Calculated properties

With HSE12s, we obtain for MoPt2Au in P4/mmm, no. 123 (constrained to the MoPt2Cu lattice) (remark: without LO-TO splitting) a highest zone-center phonon of 277 cm⁻¹.